First-principles data

PBEsol run on intermetallic Ba2MgPd (space group R3m) finished: atomic volume = 38.6 Å³/atom
r2SCAN run on ScGe2 (scandium germanide) (space group Cmcm), -1% biaxial strain in the (001) plane finished: atomic volume = 18.1 Å³/atom
EAM (force field) run on intermetallic ZrCo5 (space group F-43m) finished: atomic volume = 12.6 Å³/atom
r2SCAN run on TiVGe (titanium vanadium germanide) (space group Pmm2) finished: atomic volume = 15.0 Å³/atom
HSE06 run on intermetallic Ca3AuIn2 (space group P4/mmm) finished: atomic volume = 27.2 Å³/atom
PBEsol run on CuFeC5N6O (space group I4mm), -2.4% biaxial strain in the (001) plane finished: atomic volume = 18.4 Å³/atom
optB88-vdW run on intermetallic TaNiGa (space group F-43m) finished: atomic volume = 15.7 Å³/atom
r2SCAN+rVV10 run on Ni2CrS4 (nickel chromium sulfide) (space group I-42m) finished: atomic volume = 18.2 Å³/atom
PET-MAD-S 1.6 (machine-learned potential) run on CsBi2F7 (space group Cmmm), +1.5% uniaxial strain along [001] finished: atomic volume = 19.9 Å³/atom
r2SCAN run on TaNb2Sn3Se6 (tantalum niobium tin selenide) (space group P-62m) finished: atomic volume = 23.7 Å³/atom
MACE-MPA-0 (machine-learned potential) run on PbMg2GeSb4 (space group I-4) finished: atomic volume = 34.5 Å³/atom
LDA run on SrMgPCl (space group P3m1) finished: atomic volume = 25.3 Å³/atom
r2SCAN run on AlIn3Sb3As (space group Cm) finished: atomic volume = 31.8 Å³/atom
MACE-MPA-0 (machine-learned potential) run on InAl2As3 (indium aluminum arsenide) (space group I-4m2) finished: atomic volume = 25.3 Å³/atom
r2SCAN+rVV10+SOC run on Ni5AuSn6 (space group R-3) finished: atomic volume = 17.6 Å³/atom
PET-OMAD-S (machine-learned potential) run on In3PAsSb (space group P3m1) finished: atomic volume = 29.3 Å³/atom